formula & space group & case & theory & d_NN(H–Se) at q = +1 [angstrom] & d_NN(H–Se) at q = -1 [angstrom] \\
\hline
monoclinic As2Se3 & C2/m, No. 12 & interstitial hydrogen & HSE06 hybrid DFT & 1.47 & 1.50 \\